Calculated properties

We ran ADP (force field) on hcp Ni (under +1.5% shear between [1-100] and [11-20]) and found that its E_strain is 0.589 meV atom⁻¹ and its shear stress σs is 1.149 GPa. When Sc2InGaO6 (space group #164) (uniaxial ε_[0001] = -3%, ε⊥ = 0) is calculated with SG4, the E_strain is 9.829 meV atom⁻¹ and the uniaxial normal stress (compression negative) is -8.333 GPa. When Ag8CuNi (space group Cmmm) (-3% biaxial strain in the (001) plane) is calculated with PET-OMAD-S (machine-learned potential), the E_strain is 11.65 meV atom⁻¹ and the avg. in-plane stress (+ = tension) is -4.400 GPa. When Ba3HfZrTiO9 (space group P3m1) (+2% biaxial strain in the (0001) plane, other dimensions held) is calculated with PBEsol, the E_strain is 13.31 meV atom⁻¹ and the avg. in-plane stress (+ = tension) is 7.396 GPa. We ran Tersoff (force field) on 27R-SiC (space group #160) (-2% [0001] uniaxial strain) and found that its E_strain is 7.010 meV atom⁻¹ and its uniaxial normal stress (compression negative) is -10.90 GPa. We ran r²SCAN+D3(BJ)-ATM on CdZn3O4 (space group #160) (-1.6% biaxial strain parallel to (11-20)) and found that its E_strain is 3.748 meV atom⁻¹ and its avg. in-plane stress (+ = tension) is -2.867 GPa. We ran LDA on NaCl-type SnSe (+2.4% [110] uniaxial strain) and found that its E_strain is 2.728 meV atom⁻¹ and its uniaxial normal stress (compression negative) is 1.509 GPa. When zincblende AlP (space group #216) (-3% biaxial strain parallel to (111)) is calculated with optPBE-vdW, the E_strain is 23.23 meV atom⁻¹ and the avg. in-plane stress (+ = tension) is -6.099 GPa. When 1T-HfSe2 (space group #164) (-0.5% [0001] uniaxial strain) is calculated with rev-vdW-DF2, the E_strain is 0.106 meV atom⁻¹ and the uniaxial normal stress (compression negative) is -0.205 GPa. We ran r²SCAN+SOC on B19 MoIr (space group #51) (-2% [001] uniaxial strain) (remark: doubtful) and found that its E_strain is 9.549 meV atom⁻¹. We ran Hartree-Fock on BSi2As (space group #122) (-0.5% biaxial strain parallel to (100)) and found that its E_strain is 0.711 meV atom⁻¹ and its avg. in-plane stress (+ = tension) is -1.368 GPa. We ran PBEsol on monoclinic Cu2SiS3 (space group Cc) (+5.4% shear strain between [010] and [100]) and found that its E_strain is 6.594 meV atom⁻¹ and its shear stress σs is 2.281 GPa. We ran PBEsol on ZnTlAlSe3Te (space group P1) (-1% biaxial strain in the (001) plane) and found that its E_strain is 1.042 meV atom⁻¹ and its avg. in-plane stress (+ = tension) is -0.627 GPa. We ran PET-OMat-S (machine-learned potential) on MgCdHg4Te6 (space group P3m1) (+1% biaxial strain in the (0001) plane) and found that its E_strain is 1.549 meV atom⁻¹ and its avg. in-plane stress (+ = tension) is 0.681 GPa. When InAl3Sb2As2 (space group #8) (-1.6% biaxial strain parallel to (010)) is calculated with r2SCAN, the E_strain is 5.516 meV atom⁻¹ and the avg. in-plane stress (+ = tension) is -2.042 GPa. When B2NP (space group #115) (-2% biaxial strain parallel to (001)) is calculated with GFN1-xTB (tight binding), the E_strain is 11.17 meV atom⁻¹ and the avg. in-plane stress (+ = tension) is -10.42 GPa.